alpha-quartz SiO2 (#154), Zr–Cu defect pair (Zr_Si–Cu_i), charge 0, spin 1/2, about C1 symmetry, nucleus: Cu with 3 O at 2.13 to 2.44 Å and 1 Zr at 2.61 Å, part of the defect and with the most spin
functional: PBEsol on HSE06 geometries
remark: not checked against measurements; this charge is never the stable one
e²Qq/h for ⁶³Cu: 8.22 MHz

α-Al2O3, C–Cu defect pair (C_O–Cu_i), charge +1, spin 1, about C1 symmetry, nucleus: Cu with 1 C at 1.89 Å, 5 O at 1.98 to 2.11 Å and 2 Al at 2.21 to 2.27 Å, part of the defect, 1.89 Å from the atom with the most spin
functional: DD-PBE0 on HSE06 geometries
remark: not checked against measurements
e²Qq/h for ⁶³Cu: -66.5 MHz

monoclinic HfO2, Ca–Cu defect pair (Ca_Hf–Cu_i), charge 0, spin 1/2, about C1 symmetry, nucleus: Cu with 4 O at 1.90 to 1.94 Å, 1 Ca at 2.52 Å and 1 Hf at 2.58 Å, part of the defect and with the most spin
functional: hybrid DFT (HSE06)
remark: not checked against measurements
e²Qq/h for ⁶³Cu: 23.1 MHz
EFG asymmetry (Vxx − Vyy)/Vzz: 0.21

cubic BN, Cu incorporated on the B sublattice, charge +1, spin 3/2, about Td symmetry, nucleus: Cu with 4 N at 1.80 Å, part of the defect and with the most spin
functional: PBEsol on HSE06 geometries
remark: not checked against measurements
e²Qq/h for ⁶³Cu: 0.00 MHz

HfSiO4 (#141), Cu substituting for Hf (Cu_Hf), charge -1, spin 1, about C2v symmetry, nucleus: Cu with 6 O at 1.99 to 2.18 Å, part of the defect and with the most spin
functional: DD-PBE0 on HSE06 geometries
remark: not checked against measurements
e²Qq/h for ⁶³Cu: -5.03 MHz

ZnO, Cu–Li defect pair (Cu_Zn–Li_i), charge +1, spin 1/2, about C1 symmetry, nucleus: Cu with 4 O at 1.87 to 2.29 Å and 1 Li at 2.41 Å, part of the defect and with the most spin
functional: hybrid DFT (HSE06)
remark: not checked against measurements
e²Qq/h for ⁶³Cu: 97.3 MHz
EFG asymmetry (Vxx − Vyy)/Vzz: 0.46